Simulation summary

| formula | space group | method | CIELAB lightness L* | CIELAB a* (+ red, − green) | CIE b* | CIELAB chroma C* |
|---|---|---|---|---|---|---|
| Hf4CaN5 | R-3m, no. 166 | DFT (r2SCAN) | 93 | -14 | 55 | 57 |
| Al5Ag3Ba | Cmcm, no. 63 | DFT (r2SCAN) | 82 | 0.00 | -3 | 3 |
| BaPt5Au7 | Imm2 | DFT (r2SCAN) | 78 | 2 | 5 | 6 |
| Co3Mn | P4/mmm, no. 123 | DFT (r2SCAN) | 81 | -3 | 3 | 4 |
| Ga5Pd5Ca2 | Pmmm, no. 47 | DFT (r2SCAN) | 80 | 5 | 10 | 11 |
| InRh2Sc | Fm-3m, no. 225 | DFT (r2SCAN) | 71 | 6 | -2 | 7 |
| ScZrIr2Ga4 | Amm2 | DFT (r2SCAN) | 76 | 5 | 3 | 6 |
| La4AsP2Te | P2/m, no. 10 | r2SCAN+rVV10 | 62 | 1 | -2 | 2 |